| crystal | symmetry | theory | result |
|---|---|---|---|
| LiScGeO4 | Pnma | r2SCAN meta-GGA | first-neighbor distance r(Ge–O) 1.73 Å; first-neighbor distance r(Sc–O) 2.06 Å; first-neighbor distance r(Li–O) 2.08 Å |
| EuO$_6$SbSr$_2$ | P2$_1$/c, monoclinic | r2SCAN meta-GGA | first-neighbor distance r(Sb–O) 1.99 Å; first-neighbor distance r(Eu–O) 2.28 Å; first-neighbor distance r(Sr–O) 2.53 Å |
| TlScMo2O8 | P-3m1 | r2SCAN meta-GGA | first-neighbor distance r(Mo–O) 1.72 Å; first-neighbor distance r(Sc–O) 2.09 Å; first-neighbor distance r(Tl–O) 2.97 Å |
| CaCrO$_7$P$_2$ | P$\bar{1}$, triclinic | r2SCAN+U | first-neighbor distance r(P–O) 1.50 Å; first-neighbor distance r(Cr–O) 2.04 Å; first-neighbor distance r(Ca–O) 2.28 Å |
| Hf$_2$O$_6$Ti | P4$_2$/mnm, tetragonal | r2SCAN meta-GGA | first-neighbor distance r(Ti–O) 1.97 Å; first-neighbor distance r(Hf–O) 2.08 Å |
| InNb3O9 | P21 | r2SCAN meta-GGA | first-neighbor distance r(Nb–O) 1.79 Å; first-neighbor distance r(In–O) 2.14 Å |
| KNd2CuS4 | Cmcm | r2SCAN meta-GGA | first-neighbor distance r(Cu–S) 2.34 Å; first-neighbor distance r(Nd–S) 2.78 Å; first-neighbor distance r(K–S) 3.19 Å |
| olivine ferric phosphate | - | r2SCAN+U | first-neighbor distance r(P–O) 1.51 Å; first-neighbor distance r(Fe–O) 1.92 Å |
| ZnTiN2 | P3m1 | r2SCAN meta-GGA | first-neighbor distance r(Zn–N) 1.93 Å; first-neighbor distance r(Ti–N) 2.00 Å |
| Y2RuO6 | P21/c | r2SCAN meta-GGA | first-neighbor distance r(Ru–O) 1.88 Å; first-neighbor distance r(Y–O) 2.26 Å |
| CuNiF5 | P-1 | r2SCAN+U | first-neighbor distance r(Cu–F) 1.76 Å; first-neighbor distance r(Ni–F) 1.89 Å |
| Bi$_3$InS$_6$ | Cmc2$_1$, orthorhombic | r2SCAN+rVV10 | first-neighbor distance r(In–S) 2.42 Å; first-neighbor distance r(Bi–S) 2.72 Å |
| Cu$_3$F$_6$Ni | P$\bar{1}$, triclinic | r2SCAN+U | first-neighbor distance r(Cu–F) 1.87 Å; first-neighbor distance r(Ni–F) 1.98 Å |
| AlAuSe$_2$ | Ibam, orthorhombic | r2SCAN+rVV10 | first-neighbor distance r(Al–Se) 2.42 Å; first-neighbor distance r(Au–Se) 2.45 Å |
| CrN$_3$Zn$_2$ | Cmc2$_1$, orthorhombic | r2SCAN meta-GGA | first-neighbor distance r(Cr–N) 1.74 Å; first-neighbor distance r(Zn–N) 2.00 Å |
| CuIn$_3$P$_2$S$_2$ | P$\bar{4}$m2, tetragonal | r2SCAN meta-GGA | first-neighbor distance r(Cu–S) 2.34 Å; first-neighbor distance r(In–S) 2.52 Å; first-neighbor distance r(In–P) 2.53 Å |
| AgLa$_3$Se$_7$Si | P6$_3$, hexagonal | r2SCAN meta-GGA | first-neighbor distance r(Si–Se) 2.25 Å; first-neighbor distance r(Ag–Se) 2.56 Å; first-neighbor distance r(La–Se) 3.05 Å |
| Mg6Se5S | C2/m | r2SCAN meta-GGA | first-neighbor distance r(Mg–S) 2.65 Å; first-neighbor distance r(Mg–Se) 2.70 Å |
| Ag$_2$F$_5$Ni | Pbam, orthorhombic | r2SCAN+U | first-neighbor distance r(Ni–F) 2.01 Å; first-neighbor distance r(Ag–F) 2.28 Å |
| AlNa$_3$P$_2$ | Ibam, orthorhombic | r2SCAN meta-GGA | first-neighbor distance r(Al–P) 2.41 Å; first-neighbor distance r(Na–P) 2.85 Å |
| samarium niobate | C2/c, monoclinic | r2SCAN meta-GGA | first-neighbor distance r(Nb–O) 1.85 Å; first-neighbor distance r(Sm–O) 2.38 Å |
| rocksalt zinc oxide | - | r2SCAN meta-GGA | first-neighbor distance r(Zn–O) 2.13 Å |
| KMgO$_9$P$_3$ | P$\bar{6}$c2, hexagonal | r2SCAN meta-GGA | first-neighbor distance r(P–O) 1.49 Å; first-neighbor distance r(Mg–O) 2.07 Å; first-neighbor distance r(K–O) 2.78 Å |
| Cr$_5$KS$_8$ | C2/m, monoclinic | r2SCAN meta-GGA | first-neighbor distance r(Cr–S) 2.36 Å; first-neighbor distance r(K–S) 3.33 Å |
| MoNbO$_6$Sr$_2$ | C2/m, monoclinic | r2SCAN+U | first-neighbor distance r(Nb–O) 1.98 Å; first-neighbor distance r(Mo–O) 2.10 Å; first-neighbor distance r(Sr–O) 2.52 Å |
| PdB2S4O16 | P-1 | r2SCAN+rVV10 | first-neighbor distance r(S–O) 1.41 Å; first-neighbor distance r(B–O) 1.46 Å; first-neighbor distance r(Pd–O) 2.00 Å |
| Ag3Ge5P6 | I-43m | r2SCAN meta-GGA | first-neighbor distance r(Ge–P) 2.33 Å; first-neighbor distance r(Ag–P) 2.55 Å |
| Al$_4$La | I4/mmm, tetragonal | r2SCAN meta-GGA | nearest-neighbour Al–Al distance 2.57 Å; first-neighbor distance r(La–Al) 3.34 Å |
| Ca2Ga2GeO7 | P21 | r2SCAN meta-GGA | first-neighbor distance r(Ge–O) 1.72 Å; first-neighbor distance r(Ga–O) 1.78 Å; first-neighbor distance r(Ca–O) 2.40 Å |
| ordered GeTe$_{0.75}$S$_{0.25}$ | P2/c, monoclinic | r2SCAN+rVV10 | first-neighbor distance r(Ge–S) 2.41 Å; first-neighbor distance r(Ge–Te) 2.74 Å |
| anti-NiAs-type niobium nitride | - | r2SCAN meta-GGA | first-neighbor distance r(Nb–N) 2.21 Å |
| F$_6$InY | Fm$\bar{3}$m, cubic | r2SCAN meta-GGA | first-neighbor distance r(In–F) 2.07 Å; first-neighbor distance r(Y–F) 2.17 Å |